{"formula": "Ir(acac)(CO)2 adsorbed on Ir(211) precovered with 7.7 CO per nm²", "case": "1.82 nm² cell, acac: acetylacetonate", "xc": "rev-vdW-DF2", "remark": "an adsorbed state may be short-lived; it may split as it lands", "shortest Ir(adsorbate)–Ir(surface) bond length [Å]": 2.62, "shortest O-Ir distance (adsorbate O, surface Ir) [Å]": 2.14, "shortest C-Ir distance (adsorbate C, surface Ir) [Å]": 1.98, "maximum C–C bond distance in the adsorbate [Å]": 1.50, "maximum C-O bond length within the adsorbate [Å]": 1.28, "intra-adsorbate Ir–O bond length [Å]": 2.15}